First-principles data

cubic inverse perovskite Sr$_{3}$SiO
functional: PBEsol
incompressibility: 52 GPa

holmium digallide [Fd$\bar{3}$m]
functional: PBEsol
computed electronic band gap: 0.00 eV

chalcopyrite magnesium silicon phosphide [I$\bar{4}$2d]
functional: HSE06
formation enthalpy: -0.49 eV atom⁻¹

BiSbTe2Se2 [Cm], 1 + 1 superlattice
functional: WC
remark: doubtful: the gap is so narrow that the bands may be inverted
hole eff. mass (directional harmonic avg.): 0.128 m_e